Sr8Cd2In2SnSi3 [No. 42]
functional: PET-OMAD-S (machine-learned potential)
bulk elastic modulus: 32 GPa

Sc4ZrNi5 [No. 123], (101) facet, 12.2 Å thick film
functional: hybrid DFT (HSE06)
work function: 3.73 eV

In2Ga4AsSb5 [No. 156], point defect Bi_Sb (site 3 of 5), on 1 of 15 sublattice sites
functional: r2SCAN+D3(BJ)-ATM
substitutional energy: 0.50 eV

In5Ga3TeSe7 [No. 156], point defect V_Se^× (site 7 of 7), calculated in a cell of 48 atoms
functional: DFT (LDA)
calculated E_LUMO − E_HOMO: 0.065 eV

Hf2SSe3 [No. 31], free-standing 2D crystal, 2-layer slab
functional: r2SCAN+D3(BJ)
energy of cleavage: 0.33 J/m²

TiSnS3Se [Pm]
functional: rVV10
ΔH_f: -0.86 eV atom⁻¹

Fe3Co2 [No. 123]
functional: DFT (r2SCAN)
lattice parameter a: 2.835 angstrom
c: 14.25 angstrom
theoretical density: 8.278 g/cm³
average nearest-neighbor distance ⟨d_NN⟩: 2.454 angstrom
shortest interatomic distance: 2.445 angstrom

Ga2Al3PAs4 [No. 160], point defect V_As^× (site 4 of 4), vs. pure elements, 70 atoms/cell
functional: DFT-PBEsol
ΔE_f: 3.64 eV

BaMgAu2Zn [No. 119], (100) facet, 8.7 Å thick film
functional: DFT-PBEsol
remark: doubtful
D(E) averaged from about 0.2 eV below to about 0.2 eV above E_F: 0.551 states/eV per atom

TaRuCoAl [No. 216], point defect Ga_Al, on 1 of 8 sublattice sites
functional: optB88-vdW
remark: doubtful: it includes the strain energy of another functional's geometry
substitutional energy: 0.66 eV

Rb2ZnGe [Cmcm], neutral Ge vacancy, 32-atom cell, from the pure elements
functional: DFT-PBEsol
remark: doubtful
ΔE_f: 1.86 eV

TaWS4 [No. 160], point defect P_S (site 4 of 4), on 1 of 16 sublattice sites
functional: r2SCAN+D3(BJ)
substitutional energy: 2.26 eV